Calculated properties

## NaTbSi$_{2}$O$_{6}$ (P-1, No. 2)
r²SCAN results
remark: 4f levels left out
calculated band gap: 4.92 eV

## KGd(SO$_{4}$)$_{2}$·H$_{2}$O (P2$_{1}$/c, No. 14)
r²SCAN results
hole effective mass m$_{h}$* at 2° to the [101] axis: 29 m_0
m*$_{h}$,b: 30 m_0

## La5O4F7 (C2)
r²SCAN results
calculated minimum direct band gap: 5.10 eV

## Sc$_{4}$SiTe$_{2}$Se (P2/m, No. 10)
r²SCAN results
per-atom electron population of the occupied Te(5p) states: 4.7
occupied Te 5p band centre relative to E$_{F}$: -3.97 eV
per-atom electron population of the occupied Se(4p) states: 4.8
occupied Se 4p band centre relative to E$_{F}$: -5.00 eV

## YAu$_{8}$ (I4/mmm, No. 139)
r²SCAN results
reflectivity (450 nm): 39 %
reflectivity (550 nm): 68 %
reflectivity (633 nm): 76 %
reflectivity (650 nm): 76 %

## Ba$_{2}$Mn$_{2}$P$_{2}$N (C2/m, No. 12)
r²SCAN results
bulk modulus B: 55 GPa

## Mn$_{2}$Co$_{4}$GaSn (R-3m, No. 166)
r²SCAN results
bulk modulus B: 175 GPa

## Mg2IrBi (P4/mmm)
r²SCAN results
calculated band gap: 0.00 eV

## Ag7Ga2 (P-31m)
r²SCAN results
real permittivity ε′ at 633 nm: -22
ε$_{2}$ at 633 nm: 12

## Tl2BiSbTe4 (P2/m)
r2SCAN+rVV10 shifted to the HSE06 gap results
calculated E$_{onset}$ − E$_{g}$: 0.44 eV
direct absorption edge (α = 10 μm⁻¹): 1.33 eV
direct optical absorption coefficient α at λ = 589 nm: 110 per μm
ideal solar cell efficiency for a 0.5 μm thick absorber with direct absorption only: 10.4 %

## MgIn5 (C2/m)
r²SCAN results
In 5s PDOS at E$_{F}$ (states/eV/In atom): 0.13
In 5p PDOS at E$_{F}$ (states/eV/In atom): 0.29

## CrPSe$_{3}$S (C2/m, No. 12)
r2SCAN+rVV10 results
mean net atomic charge of Cr from Bader analysis: 1.28 e
mean net atomic charge of P from Bader analysis: 0.71 e
mean net atomic charge of Se from Bader analysis: -0.40 e
mean net atomic charge of S from Bader analysis: -0.78 e